{"compound": "Sn at the (11-22)[1-100] symmetric tilt grain boundary in hcp Ru", "system": "one solute atom per 0.95 nm²", "method": "GGA-PBEsol", "remark": "the same calculation in r2SCAN missed its lab check", "segregation energy at the most stable site, relative to a substitutional site in bulk Ru (negative = favorable segregation) [eV]": -0.58}